Simulation summary

formula	space group	case	method	polycrystalline transverse sound velocity [km s⁻¹]	θD from elastic constants [K]
zinc-blende Si0.5Ge0.5	-	-	PET-OMAD-S (machine-learned potential)	3.432	409.8
ordered Sn0.25Si0.75	P-4m2, no. 115	(001)-plane biaxial strain: +0.75%	DFT-PBEsol	3.596	415.0
HfTa3C4	Pm-3m, no. 221	-	PET-OMAD-S (machine-learned potential)	3.362	497.6
ordered Mg2Si0.5Ge0.5	P4/mmm, no. 123	-	DFT (LDA)	4.142	495.3